{"compound": "YPd5Si", "space_group": "P4/mmm", "system": "neutral Si-on-Pd antisite (11-fold site), 28-atom cell, from the pure elements", "method": "r²SCAN-L", "remark": "doubtful: it includes the strain energy of another functional's geometry", "energy of formation [eV]": 1.94}
{"compound": "trigonal Hf3Se8Ta", "space_group": "#164", "system": "neutral O interstitial defect, 36-atom supercell, elemental reference states", "method": "MS-PBEl", "remark": "doubtful: it includes the strain energy of another functional's geometry", "energy of formation [eV]": -1.46}
{"compound": "hexagonal AgCuO2", "space_group": "#194", "system": "neutral H interstitial defect, 32-atom supercell, elemental reference states", "method": "SevenNet-0 (machine-learned potential)", "energy of formation [eV]": -0.91}
{"compound": "monoclinic N5Sc6", "space_group": "#12", "system": "neutral vacant N site (site 1 of 3), Sc-rich limit, 33-atom supercell", "method": "DFT-r2SCAN", "energy of formation [eV]": 0.38}
{"compound": "trigonal Mo3Se7TaTe", "space_group": "#156", "system": "neutral Te antisite on the Mo site (site 2 of 3), 36-atom supercell, elemental reference states", "method": "DFT (LDA)", "remark": "doubtful: it includes the strain energy of another functional's geometry", "energy of formation [eV]": 4.33}
{"compound": "tetragonal MgRh3Ti2", "space_group": "#123", "system": "neutral Ti antisite on the Rh site (next to 4 Mg, 6 Rh and 4 Ti), 24-atom supercell, elemental reference states", "method": "DFT-HSE06", "remark": "doubtful: it includes the strain energy of another functional's geometry", "energy of formation [eV]": 3.03}
{"compound": "Sn3Si5C2Ge6", "space_group": "P1", "system": "neutral H interstitial, 32-atom cell, from the pure elements", "method": "DFT (LDA)", "remark": "doubtful: it includes the strain energy of another functional's geometry", "energy of formation [eV]": -1.27}
{"compound": "Cs2IrFCl5", "space_group": "I4mm", "system": "neutral Cl vacancy (site 1 of 2), 36-atom cell, from the pure elements", "method": "DFT-r2SCAN", "energy of formation [eV]": 2.09}
{"compound": "monoclinic FeMn4Ni5", "space_group": "#12", "system": "neutral vacant Mn site (next to 2 Fe, 4 Mn and 8 Ni), 30-atom supercell, elemental reference states", "method": "DFT-HSE06", "remark": "doubtful: it includes the strain energy of another functional's geometry", "energy of formation [eV]": 1.15}
{"compound": "tetragonal AlCuTi4", "space_group": "#123", "system": "neutral vacant Cu site, 24-atom supercell, elemental reference states", "method": "vdW-DF", "remark": "doubtful: it includes the strain energy of another functional's geometry", "energy of formation [eV]": 1.21}
{"compound": "monoclinic Mo3S7SeTi", "space_group": "#6", "system": "neutral vacant S site (site 4 of 7), 24-atom supercell, elemental reference states", "method": "DFT (LDA)", "remark": "doubtful: it includes the strain energy of another functional's geometry", "energy of formation [eV]": 2.14}
{"compound": "tetragonal CoMoNi2", "space_group": "#139", "system": "neutral H interstitial defect, 36-atom supercell, elemental reference states", "method": "MACE-MPA-0 (machine-learned potential)", "energy of formation [eV]": 0.00}
{"compound": "orthorhombic As2Ga2In5P5", "space_group": "#44", "system": "neutral vacant In site (site 4 of 5), 28-atom supercell, elemental reference states", "method": "DFT-r2SCAN", "energy of formation [eV]": 4.72}
{"compound": "triclinic Ir2Rh3", "space_group": "#2", "system": "neutral vacant Rh site (site 3 of 3), Rh-rich limit, 30-atom supercell", "method": "BEEF-vdW", "remark": "doubtful: it includes the strain energy of another functional's geometry", "energy of formation [eV]": 1.50}
{"compound": "rhombohedral Al2Mo4TaW", "space_group": "#166", "system": "neutral Al antisite on the Mo site (8-fold site), 32-atom supercell, elemental reference states", "method": "DFT-PBEsol", "remark": "doubtful", "energy of formation [eV]": -0.51}
{"compound": "Rb2MoBr5I", "space_group": "I4mm", "system": "neutral I-on-Br antisite (5-fold site), 36-atom cell, from the pure elements", "method": "DFT-HSE06", "remark": "doubtful: it includes the strain energy of another functional's geometry", "energy of formation [eV]": 0.53}
{"compound": "HfGe3Si2N8", "space_group": "C2/m", "system": "neutral Ge-on-Si antisite, 28-atom cell, from the pure elements", "method": "DFT-PBEsol", "energy of formation [eV]": 2.35}
{"compound": "In6PSb5", "space_group": "Cm", "system": "neutral P-on-Sb antisite (site 2 of 5), 36-atom cell, from the pure elements", "method": "PET-OMat-S (machine-learned potential)", "energy of formation [eV]": 0.03}
{"compound": "cubic Al2RhRu", "space_group": "#225", "system": "neutral Al antisite on the Rh site, 32-atom supercell, elemental reference states", "method": "optB88-vdW", "remark": "doubtful: it includes the strain energy of another functional's geometry", "energy of formation [eV]": 1.54}
{"compound": "trigonal S8Sn3Ti", "space_group": "#156", "system": "neutral S antisite on the Sn site (site 3 of 3), 48-atom supercell, elemental reference states", "method": "DFT (LDA)", "remark": "doubtful: it includes the strain energy of another functional's geometry", "energy of formation [eV]": 2.47}
{"compound": "tetragonal AlMg3Sc4", "space_group": "#123", "system": "neutral Al antisite on the Mg site (14-fold site), 32-atom supercell, elemental reference states", "method": "DFT-r2SCAN", "energy of formation [eV]": -0.96}
{"compound": "BaGa", "space_group": "I4/mmm", "system": "neutral Ba vacancy (12-fold site), 64-atom cell, Ba-rich", "method": "DFT-r2SCAN", "energy of formation [eV]": 1.72}
{"compound": "tetragonal Ni4Sb3SnSr2", "space_group": "#115", "system": "neutral vacant Ni site (site 2 of 3), 30-atom supercell, elemental reference states", "method": "DFT-r2SCAN", "energy of formation [eV]": 0.17}
{"compound": "trigonal Li2Se2Sr", "space_group": "#164", "system": "neutral native Sr interstitial, 30-atom supercell, elemental reference states", "method": "PET-OMat-S (machine-learned potential)", "energy of formation [eV]": 2.32}
{"compound": "tetragonal Al3Co", "space_group": "#136", "system": "neutral vacant Co site, Al-rich limit, 32-atom supercell", "method": "SevenNet-0 (machine-learned potential)", "energy of formation [eV]": -0.13}
{"compound": "trigonal C2Hf5N4Ti", "space_group": "#164", "system": "neutral vacant Hf site (site 3 of 3), 36-atom supercell, elemental reference states", "method": "DFT-PBEsol", "energy of formation [eV]": 2.52}
{"compound": "Ti2NbMn3", "space_group": "P4/mmm", "system": "neutral Mn-on-Ti antisite, 24-atom cell, from the pure elements", "method": "DFT-r2SCAN", "remark": "doubtful", "energy of formation [eV]": 1.13}
{"compound": "tetragonal AgPd9Sn2", "space_group": "#123", "system": "neutral C interstitial defect, 24-atom supercell, elemental reference states", "method": "DFT (LDA)", "remark": "doubtful: it includes the strain energy of another functional's geometry", "energy of formation [eV]": 0.93}
{"compound": "tetragonal Al2Ga3In3P8", "space_group": "#81", "system": "neutral vacant Al site (site 2 of 2), 32-atom supercell, elemental reference states", "method": "DFT-HSE06", "remark": "doubtful: it includes the strain energy of another functional's geometry", "energy of formation [eV]": 5.92}
{"compound": "tetragonal Al4ScTi2", "space_group": "#139", "system": "neutral H interstitial defect, 28-atom supercell, elemental reference states", "method": "DFT-HSE06", "remark": "doubtful: it includes the strain energy of another functional's geometry", "energy of formation [eV]": -0.53}
{"compound": "ScFe4Si2", "space_group": "P42/mnm", "system": "neutral Si vacancy, 28-atom cell, from the pure elements", "method": "DFT-HSE06", "remark": "doubtful: it includes the strain energy of another functional's geometry", "energy of formation [eV]": 1.49}
{"compound": "orthorhombic Al2GeO4", "space_group": "#40", "system": "neutral native O interstitial, 42-atom supercell, elemental reference states", "method": "DFT (LDA)", "remark": "doubtful: it includes the strain energy of another functional's geometry", "energy of formation [eV]": -1.52}